When Mo₂RhCo [Pmmm] (+3.6% strain applied along the [001] axis) is calculated with HSE06, the calculated bandgap energy is 0.00 eV.

We ran LDA on AgHg₂BSe₄ [I4̄] and found that its calculated bandgap energy is 0.00 eV.